Relaxed structures from a DFT study of Fe on B's site at the As core of the 30° Shockley partial in BAs (F-43m)

They can include metastable forms and reference structures, such as a clean host or a free molecule. Learned potentials proposed many of the starting structures, and made any amorphous part.

The defect in the dipole's cell (As288B287Fe, net moment 3 μB), relaxed in r2SCAN:
576
Lattice="18.0959 -16.6167 0.8433 17.1672 16.6167 -0.6945 0 0 13.5337" pbc="T T T"
As 10.551 7.952 -0.278
B 12.528 8.636 -0.176
B 24.256 8.632 -0.202
As 12.545 10.72 -0.151
B 14.559 3.092 -0.075
As 14.52 5.17 -0.125
As 20.397 5.176 -0.094
B 16.479 5.86 -0.097
B 22.336 5.873 -0.135
As 16.462 7.933 -0.107
As 22.316 7.933 -0.141
B 18.418 8.62 -0.098
As 18.422 10.692 -0.071
B 14.523 11.398 -0.085
B 20.373 11.378 -0.085
As 18.509 2.412 -0.026
B 20.444 3.109 -0.049
As 20.394 13.449 -0.025
As 14.57 13.473 -0.014
B 16.545 14.166 0.014
B 12.791 0.301 0.075
B 18.598 0.34 0.062
B 22.657 -2.405 0.22
As 10.929 -0.523 0.243
B 10.968 -2.556 0.314
B 9.049 -5.315 0.421
As 9.05 -3.298 0.438
As 26.688 -3.015 0.418
As 7.086 -5.944 0.513
B 26.683 -5.127 0.465
B 5.163 -2.477 0.634
B 28.708 -2.373 0.773
As 5.169 -0.372 0.797
B 3.301 0.354 0.858
As 34.769 -0.356 0.979
B 32.854 0.352 1.023
As 3.532 2.436 1.014
B 5.54 3.116 1.083
As 28.854 -0.295 1.157
As 5.588 5.194 1.154
B 29.114 3.184 1.299
As 29.139 5.232 1.328
B 7.572 5.864 1.308
B 25.251 5.909 1.448
B 9.565 8.663 1.38
As 9.644 2.334 1.46
As 27.181 2.522 1.489
B 11.597 3.078 1.541
As 11.557 5.161 1.477
As 23.321 5.192 1.543
B 13.524 5.86 1.546
As 13.514 7.941 1.533
As 25.239 7.956 1.459
As 15.569 2.406 1.647
As 21.435 2.421 1.642
B 23.36 3.127 1.583
As 17.468 5.171 1.604
B 19.415 5.862 1.598
As 19.394 7.928 1.589
B 15.48 8.626 1.58
B 21.34 8.616 1.563
As 15.492 10.703 1.609
As 21.338 10.677 1.586
B 17.455 11.39 1.631
B 21.535 0.35 1.725
B 17.515 3.101 1.65
As 17.493 13.464 1.696
B 19.448 14.16 1.693
B 17.747 -13.475 1.848
As 8.054 -0.591 1.829
As 13.761 -0.374 1.799
As 19.605 -0.349 1.756
As 25.4 -0.293 1.751
B 9.89 0.273 1.838
B 15.687 0.335 1.765
As 15.79 -14.174 1.858
As 17.797 -11.403 1.908
B 19.759 -10.712 1.924
As 19.779 -8.637 1.948
B 15.868 -7.948 1.948
As 15.855 -5.882 1.936
B 17.8 -5.187 1.921
As 17.758 -3.116 1.871
B 13.847 -2.447 1.892
B 19.701 -2.421 1.866
B 13.915 -10.702 1.962
As 13.922 -8.642 1.982
B 21.743 -7.947 1.987
As 21.738 -5.869 1.969
B 11.959 -5.245 2.015
B 23.7 -5.169 2.03
As 11.935 -3.195 1.987
As 23.669 -3.09 1.961
B 25.621 -2.355 2.018
As 25.691 -8.653 2.129
B 10.024 -7.989 2.089
As 10.019 -5.943 2.103
B 8.064 -2.597 2.13
As 27.678 -5.852 2.201
B 6.113 -5.263 2.229
B 27.168 0.571 2.174
As 6.12 -3.213 2.275
B 29.664 -5.192 2.373
As 29.706 -3.112 2.45
B 31.709 -2.441 2.529
As 2.358 -0.362 2.527
B 6.307 0.311 2.452
B 0.448 0.349 2.566
As 31.902 -0.355 2.7
B 30.027 0.349 2.779
As 6.542 2.384 2.767
As 30.08 2.452 2.931
As 8.574 5.135 3.036
B 28.169 5.919 3.042
B 8.572 3.019 3.057
B 26.208 3.286 3.141
As 26.207 5.289 3.137
B 10.55 5.851 3.133
As 10.552 7.951 3.106
B 22.343 5.872 3.247
As 22.321 7.933 3.242
B 12.526 8.636 3.209
B 24.266 8.623 3.181
As 12.542 10.723 3.236
As 12.617 2.394 3.285
As 24.327 2.458 3.278
B 14.571 3.098 3.315
B 20.451 3.107 3.332
As 14.522 5.172 3.259
As 20.403 5.175 3.288
B 16.48 5.862 3.286
As 16.463 7.935 3.276
B 18.419 8.623 3.285
As 18.426 10.695 3.311
B 14.519 11.398 3.303
B 20.38 11.383 3.296
B 18.622 0.342 3.44
B 24.364 0.369 3.388
As 18.515 2.412 3.354
As 14.562 13.474 3.377
As 20.412 13.456 3.353
B 16.535 14.166 3.405
As 18.695 -14.177 3.531
As 16.691 -0.355 3.46
As 22.481 -0.335 3.454
B 12.745 0.324 3.472
B 14.847 -13.467 3.578
B 20.67 -13.475 3.555
As 14.88 -11.399 3.633
As 20.728 -11.402 3.617
B 16.83 -10.709 3.611
As 16.844 -8.639 3.634
B 18.797 -7.947 3.635
As 18.787 -5.876 3.622
B 14.876 -5.198 3.631
B 20.74 -5.184 3.641
As 14.838 -3.129 3.583
As 20.698 -3.112 3.584
B 16.771 -2.426 3.552
B 22.643 -2.404 3.605
As 10.814 -0.407 3.567
B 22.705 -10.719 3.676
As 22.73 -8.636 3.695
B 12.95 -7.965 3.692
As 12.941 -5.911 3.688
B 10.931 -2.477 3.661
As 11.006 -8.656 3.755
B 24.704 -7.946 3.787
As 24.712 -5.849 3.755
B 9.031 -5.252 3.812
B 26.688 -5.134 3.845
As 9.018 -3.191 3.823
As 26.703 -3.029 3.795
As 7.089 -5.938 3.897
B 5.199 -2.48 4.01
B 27.229 0.565 3.999
B 28.736 -2.391 4.135
As 5.319 -0.391 4.133
B 3.397 0.343 4.202
As 34.739 -0.356 4.394
As 28.986 -0.318 4.418
B 32.821 0.351 4.44
As 3.552 2.43 4.386
B 5.552 3.109 4.453
As 5.594 5.191 4.529
B 29.133 3.192 4.65
As 27.213 2.514 4.72
As 29.146 5.236 4.703
B 7.579 5.857 4.68
B 9.564 8.666 4.763
As 9.62 2.353 4.86
B 11.594 3.081 4.927
As 11.557 5.165 4.862
As 23.32 5.195 4.935
B 13.526 5.862 4.93
B 25.251 5.914 4.861
As 13.516 7.941 4.915
As 25.24 7.96 4.863
B 21.342 8.618 4.945
As 25.525 -0.278 5.01
As 15.582 2.411 5.028
As 21.432 2.422 5.034
B 17.524 3.105 5.033
B 23.355 3.13 4.974
As 17.472 5.174 4.986
B 19.418 5.864 4.979
As 19.396 7.931 4.971
B 15.483 8.627 4.963
As 15.496 10.702 4.991
As 21.339 10.68 4.97
B 17.46 11.391 5.012
B 15.699 0.34 5.13
B 21.52 0.35 5.132
As 17.502 13.465 5.075
B 19.461 14.161 5.069
B 17.74 -13.473 5.239
As 13.777 -0.363 5.154
As 19.601 -0.349 5.156
B 9.797 0.298 5.239
As 15.781 -14.175 5.25
As 17.793 -11.402 5.294
B 13.92 -10.702 5.344
B 19.755 -10.708 5.309
As 19.778 -8.634 5.332
B 15.87 -7.949 5.332
As 15.858 -5.882 5.321
B 17.802 -5.187 5.306
As 11.926 -3.153 5.338
As 17.76 -3.117 5.256
As 23.681 -3.076 5.337
B 13.85 -2.437 5.265
B 19.7 -2.421 5.253
As 13.926 -8.645 5.367
B 21.742 -7.942 5.37
As 21.741 -5.863 5.352
B 11.954 -5.221 5.38
B 23.706 -5.158 5.408
B 25.646 -2.342 5.381
As 25.693 -8.656 5.508
B 10.026 -7.986 5.463
As 10.022 -5.941 5.467
As 27.674 -5.849 5.587
B 6.114 -5.26 5.615
B 8.046 -2.565 5.571
As 6.116 -3.21 5.669
B 29.658 -5.186 5.762
As 29.693 -3.101 5.845
B 31.689 -2.433 5.921
As 8.037 -0.557 5.924
As 2.408 -0.361 5.881
B 0.491 0.35 5.927
B 6.231 0.336 5.87
As 31.802 -0.342 6.116
B 29.854 0.383 6.202
As 6.523 2.402 6.159
As 30.03 2.464 6.322
B 8.564 3.044 6.449
As 8.569 5.153 6.419
B 28.175 5.908 6.425
B 26.269 3.117 6.513
As 26.242 5.2 6.514
B 10.551 5.859 6.515
As 10.553 7.956 6.487
As 14.53 5.18 6.642
B 22.339 5.877 6.631
As 22.32 7.938 6.625
B 12.529 8.638 6.59
B 24.26 8.639 6.564
As 12.546 10.722 6.615
B 24.514 0.382 6.738
As 12.635 2.407 6.661
As 18.515 2.414 6.739
As 24.349 2.442 6.654
B 14.584 3.108 6.695
B 20.448 3.111 6.717
As 20.4 5.179 6.673
B 16.486 5.867 6.669
As 16.467 7.939 6.66
B 18.422 8.625 6.668
As 18.427 10.697 6.695
B 14.524 11.399 6.682
B 20.38 11.384 6.68
As 20.405 13.456 6.739
As 16.689 -0.353 6.837
As 22.562 -0.335 6.816
B 12.815 0.336 6.826
B 18.61 0.342 6.822
As 14.571 13.474 6.753
B 16.546 14.167 6.781
As 18.707 -14.176 6.908
B 20.679 -13.476 6.929
B 16.769 -2.425 6.932
As 10.918 -0.381 6.892
B 14.824 -13.473 6.967
As 14.872 -11.403 7.019
As 20.732 -11.402 6.995
B 16.825 -10.711 6.997
As 16.843 -8.639 7.019
B 18.797 -7.946 7.02
As 18.79 -5.874 7.006
B 14.873 -5.196 7.011
B 20.744 -5.18 7.024
As 14.835 -3.127 6.961
As 20.705 -3.107 6.966
B 10.947 -2.471 7.033
B 22.658 -2.404 6.986
B 22.706 -10.719 7.052
As 11 -8.653 7.139
As 22.731 -8.634 7.075
B 12.946 -7.961 7.07
As 12.934 -5.899 7.061
As 24.708 -5.842 7.134
B 24.701 -7.935 7.161
B 9.056 -5.299 7.184
B 26.682 -5.124 7.229
As 9.058 -3.277 7.188
As 26.688 -3.013 7.184
As 7.093 -5.935 7.279
B 5.18 -2.47 7.394
B 28.708 -2.372 7.54
As 5.234 -0.367 7.533
B 3.346 0.354 7.609
As 34.77 -0.355 7.747
B 32.855 0.352 7.791
As 3.539 2.44 7.774
B 5.54 3.123 7.841
As 28.853 -0.294 7.925
As 5.588 5.204 7.912
B 7.566 5.9 8.045
B 29.114 3.184 8.066
As 29.139 5.232 8.096
B 9.565 8.673 8.141
As 9.648 2.391 8.224
As 11.568 5.182 8.241
B 25.253 5.914 8.215
As 25.241 7.962 8.226
As 27.181 2.523 8.256
B 11.613 3.104 8.303
B 23.361 3.129 8.35
As 23.323 5.195 8.31
B 13.533 5.872 8.313
As 13.519 7.95 8.299
B 15.485 8.632 8.346
B 21.346 8.624 8.329
As 15.586 2.415 8.413
As 21.437 2.422 8.41
B 17.527 3.108 8.418
As 17.475 5.178 8.371
B 19.421 5.867 8.364
As 19.399 7.934 8.356
As 15.496 10.707 8.375
As 21.345 10.686 8.352
B 17.459 11.394 8.397
As 8.115 -0.549 8.54
As 13.809 -0.36 8.53
As 19.607 -0.348 8.522
As 25.399 -0.292 8.518
B 9.928 0.335 8.537
B 15.718 0.343 8.511
B 21.537 0.351 8.492
As 17.499 13.468 8.461
B 19.458 14.163 8.457
As 15.79 -14.174 8.625
B 17.747 -13.474 8.615
As 17.76 -3.115 8.637
B 13.857 -2.435 8.648
B 19.702 -2.42 8.633
As 17.797 -11.403 8.676
B 13.915 -10.702 8.729
B 19.758 -10.711 8.69
As 13.923 -8.641 8.748
As 19.779 -8.636 8.715
B 15.868 -7.948 8.715
As 15.856 -5.881 8.702
As 21.738 -5.868 8.736
B 17.801 -5.186 8.688
As 11.933 -3.155 8.718
As 23.668 -3.089 8.728
B 21.742 -7.946 8.753
B 11.956 -5.221 8.761
B 23.7 -5.167 8.795
B 25.621 -2.355 8.785
As 25.686 -8.632 8.88
B 10.025 -7.976 8.856
As 10.019 -5.925 8.869
B 8.078 -2.555 8.872
B 27.167 0.571 8.942
As 27.678 -5.846 8.966
B 6.123 -5.249 8.994
As 6.136 -3.195 9.037
B 29.665 -5.189 9.139
As 29.706 -3.11 9.216
B 6.363 0.331 9.204
B 31.71 -2.439 9.295
As 2.383 -0.359 9.281
B 0.464 0.35 9.325
As 31.902 -0.354 9.467
B 30.026 0.349 9.545
As 6.542 2.412 9.521
As 30.08 2.452 9.698
B 8.536 3.146 9.758
As 8.557 5.215 9.761
B 28.169 5.922 9.808
B 26.208 3.287 9.908
As 26.208 5.291 9.904
B 10.552 5.876 9.89
As 10.556 7.968 9.869
B 24.269 8.632 9.947
As 12.634 2.41 10.038
As 24.326 2.459 10.046
As 14.53 5.183 10.025
B 22.345 5.875 10.014
As 16.467 7.94 10.043
As 22.323 7.938 10.008
B 12.531 8.646 9.975
As 12.545 10.729 10.002
As 18.517 2.414 10.123
B 14.583 3.11 10.079
B 20.453 3.109 10.1
As 20.404 5.178 10.056
B 16.486 5.868 10.053
B 18.423 8.627 10.051
As 18.429 10.698 10.077
B 14.522 11.402 10.07
B 20.384 11.386 10.062
As 14.565 13.477 10.143
As 20.418 13.459 10.119
As 10.96 -0.393 10.189
As 16.691 -0.353 10.226
As 22.479 -0.335 10.223
B 12.836 0.338 10.188
B 18.621 0.343 10.208
B 24.363 0.369 10.157
B 16.539 14.168 10.17
As 18.699 -14.176 10.295
B 14.847 -13.466 10.345
B 20.673 -13.475 10.318
As 14.837 -3.126 10.346
B 16.771 -2.425 10.316
As 14.881 -11.398 10.4
As 20.73 -11.402 10.382
B 16.83 -10.708 10.378
B 22.706 -10.718 10.44
As 16.844 -8.638 10.402
B 18.797 -7.946 10.403
As 12.938 -5.897 10.443
As 18.787 -5.875 10.39
B 14.875 -5.194 10.394
B 20.74 -5.183 10.409
As 20.697 -3.112 10.352
B 10.954 -2.464 10.413
B 22.643 -2.405 10.374
As 11.006 -8.651 10.52
As 22.731 -8.634 10.461
B 12.948 -7.956 10.452
As 24.711 -5.847 10.521
B 24.703 -7.942 10.55
B 9.033 -5.217 10.578
B 26.689 -5.133 10.612
As 9.021 -3.136 10.592
As 26.703 -3.028 10.562
As 7.093 -5.926 10.663
B 5.208 -2.477 10.775
B 27.229 0.566 10.766
B 28.736 -2.39 10.902
As 5.343 -0.389 10.895
B 3.412 0.342 10.961
As 3.554 2.43 11.149
As 34.746 -0.355 11.154
As 28.986 -0.318 11.185
B 32.825 0.351 11.202
B 5.549 3.111 11.22
As 5.594 5.194 11.295
B 29.133 3.193 11.416
B 7.575 5.869 11.444
As 27.213 2.514 11.486
As 9.545 2.576 11.485
As 29.145 5.237 11.468
B 9.565 8.668 11.531
As 11.563 5.187 11.622
B 25.25 5.915 11.627
As 25.24 7.962 11.628
B 11.59 3.101 11.669
B 23.355 3.13 11.741
As 23.319 5.196 11.702
B 13.533 5.871 11.696
B 19.417 5.863 11.747
As 13.518 7.949 11.682
As 19.394 7.929 11.739
B 15.485 8.63 11.73
B 21.34 8.616 11.713
As 21.335 10.677 11.738
As 25.525 -0.278 11.778
As 15.577 2.409 11.797
As 21.431 2.422 11.803
B 17.52 3.103 11.801
As 17.47 5.173 11.754
As 15.497 10.704 11.757
B 17.461 11.391 11.779
As 17.502 13.465 11.841
B 19.461 14.161 11.836
As 13.775 -0.369 11.926
As 19.594 -0.349 11.926
B 15.696 0.337 11.901
B 21.516 0.35 11.901
As 15.783 -14.174 12.016
B 17.743 -13.474 12.004
As 17.756 -3.116 12.023
B 13.853 -2.441 12.031
B 19.698 -2.421 12.021
Fe 9.761 0.368 11.981
As 17.795 -11.402 12.061
B 13.919 -10.698 12.108
B 19.757 -10.709 12.076
As 13.924 -8.639 12.131
As 19.779 -8.634 12.099
B 15.869 -7.947 12.098
B 21.744 -7.944 12.138
As 15.855 -5.88 12.087
As 21.742 -5.864 12.12
B 11.955 -5.222 12.142
B 17.8 -5.186 12.073
As 11.93 -3.157 12.106
As 23.681 -3.078 12.106
B 25.646 -2.343 12.149
B 10.024 -7.981 12.226
As 10.019 -5.932 12.23
B 23.707 -5.162 12.178
As 25.691 -8.649 12.277
As 27.675 -5.847 12.355
B 6.109 -5.266 12.383
As 6.106 -3.218 12.442
B 8.032 -2.564 12.37
B 29.658 -5.185 12.529
As 29.694 -3.1 12.612
As 2.406 -0.361 12.643
B 31.691 -2.433 12.687
B 0.491 0.349 12.689
B 6.153 0.326 12.682
As 7.912 -0.579 12.876
As 31.805 -0.342 12.881
As 6.502 2.393 12.931
B 29.856 0.383 12.967
As 30.031 2.465 13.088
B 8.541 3.037 13.203
As 8.56 5.155 13.194
B 28.175 5.908 13.189
B 26.269 3.117 13.28
As 26.242 5.199 13.28
B 10.548 5.851 13.284
As 12.599 2.38 13.424
As 24.349 2.441 13.421
B 24.514 0.382 13.505
As 16.67 -0.355 13.616
As 22.561 -0.336 13.583
As 18.708 -14.177 13.674
B 14.824 -13.472 13.732
B 20.681 -13.478 13.696
As 14.83 -3.128 13.733
As 20.704 -3.107 13.733
B 16.763 -2.427 13.702
As 14.872 -11.402 13.784
As 20.734 -11.404 13.763
B 16.826 -10.711 13.763
B 22.71 -10.723 13.823
As 16.843 -8.639 13.785
As 22.732 -8.638 13.844
B 12.945 -7.96 13.836
B 18.797 -7.947 13.787
As 12.932 -5.9 13.831
As 18.789 -5.874 13.772
B 14.87 -5.196 13.78
B 20.744 -5.181 13.791
As 11 -8.653 13.903
B 24.704 -7.945 13.937
As 24.71 -5.848 13.906
